Computed values

RPBE//rev-vdW-DF2 gives the reaction N2O* → NO* + N* on Mo(110) precovered with 2.3 acac per nm² (1.75 nm² cell, acac: acetylacetonate) (remark: the layer has a lower arrangement that the search missed; the barrier may be too high, as the path starts above the reactants' lowest state; the layer rearranges into a higher form than its reference, and a lower one may exist; the clean surface's cell may differ in width; the clean surface's value is doubtful) an energy of the transition state less that on the clean surface, both relative to the gas of 0.57 eV.

rev-vdW-DF2 predicts that the reaction IrCp(CO)2* → Ir(CO)2* + (Cp)* on Ir(111) precovered with 7.4 O per nm² (in-plane cell area 1.61 nm²) (remark: this method missed its lab check on clean surfaces' barriers; the barrier may be far too high, as the path may not begin at the reactant's lowest pose; DFT didn't follow the whole path; it binds differently on the clean surface) has an energy of the transition state less that on the clean surface, both relative to the gas of 1.98 eV.

r2SCAN+rVV10//rev-vdW-DF2 gives bond scission in RuH2(PF3)4* to give RuH2(PF3)3* and PF3* on Al-terminated RuAl(100) with a pre-existing H adlayer of 13.6 atoms per nm² (in-plane cell area 1.61 nm²) (remark: the same calculation in rev-vdW-DF2 missed its lab check on clean surfaces' barriers; only an estimate, as no saddle converged; the clean surface's value is doubtful) an energy of the transition state less that on the clean surface, both relative to the gas of -0.46 eV.

RPBE//rev-vdW-DF2 gives the reaction Rh(CH2CHCH2)(CO)2* → Rh(CO)2* + CH2CHCH2* on Rh(211) precovered with 7.5 O per nm² (1.07 nm² cell) (remark: the layer rearranges into a higher form than its reference, and a lower one may exist; it binds differently on the clean surface; the clean surface's value is doubtful; the top lies below the separated reactants or products) an energy of the transition state less that on the clean surface, both relative to the gas of 2.22 eV.

RPBE//rev-vdW-DF2 gives the reaction Ru(Me-amd)2(CO)2* → Ru(CH3NC(CH3)NCH2)(Me-amd)(CO)2* + H* on Ru(10-15) precovered with 5.9 Al per nm² (1.69 nm² cell, Me-amd: N,N'-dimethylacetamidinate) (remark: it binds differently on the clean surface) an energy of the transition state less that on the clean surface, both relative to the gas of 0.75 eV.

rev-vdW-DF2 predicts that the formation of SiH3* and Cl* from SiH3Cl* on the Ni/Si-terminated NiSi(111) slab with CO preadsorbed at a surface density of 8.6 nm⁻² (in-plane cell area 1.16 nm²) (remark: this method missed its lab check on clean surfaces' barriers; the barrier may be too high, as the path starts above the reactants' lowest state; the surface itself rearranges; the layer rearranges into a higher form than its reference, and a lower one may exist; the clean surface was searched harder than the layer) has an energy of the transition state less that on the clean surface, both relative to the gas of 1.52 eV.

r2SCAN+rVV10//rev-vdW-DF2 predicts that SiH3N(CH3)2* → SiH2N(CH3)2* + H* on Si-terminated Mo3Si(110) with 8.9 Si/nm² preadsorbed (in-plane cell area 1.35 nm²) (remark: the same calculation in rev-vdW-DF2 missed its lab check on clean surfaces' barriers; it binds differently on the clean surface) has an energy of the transition state less that on the clean surface, both relative to the gas of 1.57 eV.

rev-vdW-DF2 predicts that SiH3CH3* → SiH2CH3* + H* on the Si-terminated NbSi2(10-12) surface with 3.9 N(CH3)2/nm² preadsorbed (in-plane cell area 1.53 nm²) (remark: this method missed its lab check on clean surfaces' barriers; the layer rearranges into a higher form than its reference, and a lower one may exist; it binds differently on the clean surface) has an energy of the transition state less that on the clean surface, both relative to the gas of 0.77 eV.

RPBE//rev-vdW-DF2 predicts that TaCl5* + Si* → TaCl4* + SiCl* at the Si-terminated (10-12) facet of TaSi2 with 11.8 Si per nm² already preadsorbed (in-plane cell area 1.53 nm²) (remark: the surface itself rearranges; the clean surface was searched harder than the layer) has an energy of the transition state less that on the clean surface, both relative to the gas of -0.21 eV.

rev-vdW-DF2 gives the reaction SiH3CH3* → CH3* + SiH3* on Co/Si-terminated CoSi(100) precovered with 1.9 (EtCp) per nm² (in-plane cell area 1.56 nm²) (remark: this method missed its lab check on clean surfaces' barriers; the clean surface was searched harder than the layer; the clean surface's cell may differ in width; the clean surface's value is doubtful) an energy of the transition state less that on the clean surface, both relative to the gas of 0.11 eV.